Computed values

[r²SCAN] Ba4ZnInNb2O12 (P4/mmm), (211) surface: surface energy per unit area = 1.01 J m-2
[r²SCAN] Cu17S8 (P2, No. 3): total magnetic moment per atom = 0.00 μB/atom
[HSE06] Nb4P2S21 (C2, No. 5): theoretical minimum direct band gap = 2.17 eV, bandgap calculated with spin–orbit coupling (SOC) = 2.17 eV
[RPBE] MoMn2FeSn8 (P422, No. 89), (110) facet: E_ads(H) from RPBE = -0.38 eV